Computed values

According to r2SCAN on HSE06 geometries, Oᵢ-Zr_La in hexagonal lanthanum oxide (charge +2, spin 1/2, about C1 symmetry, nucleus: Zr with 6 O at 2.05 to 2.33 Å, part of the defect, 2.33 Å from the atom with the most spin) (remark: the isotropic part is numerically unsure by about 3 MHz; the isotropic part lacks core polarization; in a test radical the isotropic part was over 25% off the all-electron value) has a ⁹¹Zr isotropic hyperfine coupling constant of 8.54 MHz.

According to DFT (PBEsol), B diffusion along the Σ9 (221)[1-10] symmetric tilt grain boundary in bcc Mo (remark: the same calculation in r2SCAN missed its lab check) has an energy of substitutional B above the most favourable B configuration there of 0.31 eV and a relative energy of interstitial B, referenced to the most stable B state there of 0.00 eV.

According to ωB97X-D3(BJ), the gas-phase oxidative addition Ru(CH3)Cp(CO) + CH3CH2I → Ru(C2H5)(CH3)CpI(CO) has an entropy change of the reaction at 298 K and 1 bar of -206.2 J/(mol K) and a zero-point energy correction to the reaction enthalpy of 14.0 kJ/mol.

At the r2SCAN+rVV10 level, the reaction Si-O + H2S → Si-SH + H-O of one molecule with one Si-O bond in amorphous SiOC (9 at.% C, no H, modeled as Si₄₂C₁₀O₆₄) (at one 1.66 Å bond picked as typical, with the attacked Si bonded to 3 O and 1 C, and the leaving O to 2 Si at an angle of 129° to the bond) (remark: this method missed its lab check on reaction energies; the glass is a bond-switching model; other bonds change too) shows a Gibbs free energy of reaction at 25 °C with each gas at 1 bar of 2.48 eV, a Gibbs free energy of reaction at 400 °C with each gas at 1 bar of 3.11 eV and a Gibbs free energy of reaction at 900 °C with each gas at 1 bar of 3.89 eV.

According to r2SCAN ΔSCF on r2SCAN+rVV10 geometries, a C atom (in C2H5; bonded to 3 H and C) of the adsorbed product of the step GaEt3 → GaEt2* + Et* on bare monoclinic HfO2(-111) (coverage 0.76 per nm²) (remark: not checked against measurements; the product may have lower forms) has a ΔE_B(C 1s) relative to C bound to 3 H and C in the free Ga(C2H5)3 molecule of -1.00 eV, an initial-state part of the C 1s shift (relative to C bonded to 3 H and C in gaseous GaEt3) of 0.42 eV and a final-state effect on the C 1s BE shift relative to C bonded to 3 H and C in gaseous GaEt3 of -1.42 eV.

According to HSE06 hybrid DFT, a Si vacancy near the SiO₂/4H-SiC(11-20) interface (2.3 Å into the 4H-SiC from interface 1, at a site bonded to 4 C) (remark: one site in one model) has a net spin polarization N↑ − N↓ in charge state -2 of 2 μ_B, a minimum carbon–carbon separation across the vacancy in the -2 charge state of 3.22 Å and a largest atomic Hirshfeld spin population, on C, charge state -2 of 0.58 μ_B.

At the DFT (PBEsol) level, KTaO₃ perovskite ((110) film at -2% biaxial strain, space group Amm2, pseudocubic axes a ≤ b, single domain at 0 K and fixed strain) (remark: the same calculation in r2SCAN+rVV10 missed its lab check; functionals disagree on whether it's polar; seems to include a switch that may be irreversible; the cell is polar, so this may be a frozen ferroelectric's response; r2SCAN+rVV10 missed a lab check of how strain shifts anatase's soft mode; the soft mode is very sensitive to the pseudopotentials) shows an induced OOP polarization at 1 MV/cm (dielectrically softer sense) of 24.83 μC cm⁻² and a volumetric energy storage density (ESD) at 1 MV/cm across the film thickness in the softer bias polarity of 4.91 J/cm³.

According to DD-PBE0, an interstitial H2O (molecular or as 2 OH) in a-In-Ga-Zn-O with In:Ga:Zn = 1:4:1 (mean over sites beside voids, Fermi level at the conduction band minimum, against water vapour) (remark: a learned potential made the glass; not checked against measurements, and a related check on crystals missed; without dispersion) has an E_f at q = 0, two OH groups of -0.51 eV and a formation enthalpy, charge 0, molecule intact of -0.20 eV.

According to r2SCAN on HSE06 geometries, S on O's site next to interstitial H in alpha-quartz SiO2 [P3221] (charge 0, spin 1/2, about C1 symmetry, nucleus: Si with 3 O at 1.60 to 1.61 Å and 1 S at 2.09 Å, 2.64 Å from the atom with the most spin) (remark: this charge is never the stable one; the isotropic part lacks core polarization) has an isotropic HFCC of ²⁹Si of -12.0 MHz and a ²⁹Si dipolar hyperfine coupling T (A∥ = a_iso + 2T) of -1.52 MHz.

According to r2SCAN meta-GGA, a Ga atom (bonded to 5 O; 3.87 Å from the defect) at interstitial H (charge -1; as H on metal; nearest metals Ga at 1.6 Å, In at 2.1 Å, Ga at 3.0 Å, Ga at 3.0 Å and Ga at 3.3 Å) in amorphous indium gallium oxide with an atomic In:Ga ratio of 1:5 (remark: such values missed their lab check; a learned potential made the glass; usually not the lowest form at this charge) has a ⁷¹Ga QCC (C_Q) of 13.5 MHz and an electric field gradient asymmetry parameter of 0.82.

At the rev-vdW-DF2 level, the reaction Ru(C2H5)Cp(CO)2* → Ru(C2H5)Cp(CO)* + CO* on Ru(0001) precovered with 10.1 O per nm² (1.59 nm² cell) (remark: this method missed its lab check on clean surfaces' barriers) shows a forward barrier E_a,fwd, referenced to the adsorbed reactant of 0.09 eV and a coverage-induced shift of the transition-state energy from its clean-surface value, both relative to the gas phase of 1.54 eV.

According to rev-vdW-DF2, gaseous Nd(C5H4SiMe3)3 (C5H4SiMe3 has SMILES C[Si](C)(C)c1cc[cH-]c1) (from the crystal with space group Pbca, 8 formula units per primitive cell) has a magnitude of the molecular dipole of 1.18 D and an average Nd–C bond length of 2.786 Å.

According to RPBE, Pd diffusion along the Σ5 (310)[001] symmetric tilt grain boundary in fcc Cu (remark: the same calculation in r2SCAN missed its lab check) has an energy of substitutional Pd above the most favourable Pd configuration there of 0.00 eV, a relative energy of the substitutional Pd–vacancy pair on Cu sites, referenced to the most stable Pd state there of 0.59 eV and an excess energy of interstitial or interstitialcy Pd over the most favorable Pd state there of 0.26 eV.

At the rev-vdW-DF2//r2SCAN+rVV10 level, the etch step Cl2(g) → Cl (on a further Si) + Cl (on a further Si), with the surface's Si-Si and Si-Si parted, and Si-H formed (the first reaction of Cl2 near the Si-Si back bond of (*Si)SiCl3; once the site has reacted with 2 HCl) on Si(111) capped by a monolayer of H, one on each topmost Si (1.15 nm² cell) (remark: not checked against measurements) shows an adsorption energy before reaction (negative if bound) of -0.25 eV and a reaction energy ΔE_r from the isolated reactants to the product of -0.81 eV.

According to transition-state theory on ωB97M-V//r2SCAN+rVV10, the reaction N-AlMe(OiPr)* + NH2 → N-Al(NH2)(OiPr)* + Me (ligand's substitution by a radical; following N-H* + AlMe2(OiPr) → N-AlMe(OiPr)* + CH4; the grafted Al is bonded to one N and one NH2 of the surface) on NH₂- and H-covered AlN(10-10), each outermost Al bearing one NH₂ and each outermost N one H (0.93 nm² cell) (remark: not checked against measurements) has a log10 r (r in s⁻¹ per free site), from the gas phase at 1 Torr and 100 °C of -11.8, a log10 r (r in s⁻¹ per free site), from the gas phase at 1 Torr and 200 °C of -8.8, a log10 r (r in s⁻¹ per free site), from the gas phase at 1 Torr and 300 °C of -6.8, a log10 r (r in s⁻¹ per free site), from the gas phase at 1 Torr and 400 °C of -5.4, a log k (base 10, s⁻¹) referenced to the adsorbed state, T = 100 °C of -5.8 and a log k (base 10, s⁻¹) referenced to the adsorbed state, T = 200 °C of -2.0.

According to r2SCAN+rVV10, a substrate-free HfO₂ film with a thickness of 6 cation layers, cut parallel to the (100) plane of the polar Pca21 crystal (polar axis c, 1×2 cell, bare, doped with 1 Al for Hf and 1 F for O per 51 Å² cell, dopants in the second cation layer) (remark: not checked against measurements; includes a lasting rearrangement of the host) has an E_sol per Al (corundum + HF → monoclinic HfO₂ + H₂O) of -0.650 eV per Al and a change in vacuum-level offset upon doping (face nearer the dopants minus far face) of 0.40 eV.